First-principles data

Q: What does PBEsol give for Pb3Zn2S2Te3 (Cm, no. 8)?
A: The formation energy is -0.34 eV/atom.

Task: estimate the HSE06 result for Sr2GaO4 (I4/mmm, no. 139) (at the lattice parameters of Sr2AlO4) (remark: doubtful: the average over energy may be far from the value at the Fermi level itself, and can even change the other way).
Answer: density of states within about 0.2 eV of the Fermi level 0.894 states/eV per atom